Al3GaP4 (space group P-43m), boron-for-gallium substitution, atomically ordered alloy; DD-RSH-CAM; sole stable charge state: 0.00 e
cubic BAs, bismuth-for-arsenic substitution; r2SCAN with HSE06 band edges; sole stable charge state: 0.00 e
α-GeSe, oxygen-for-selenium substitution; HSE; sole stable charge state: 0.00 e
Ge4SeS3 (space group P-1), Mg on Ge's site, an ordered alloy, on the 2i site with 3 S neighbours at a mean 2.44 Å; HSE; sole stable charge state: 0.00 e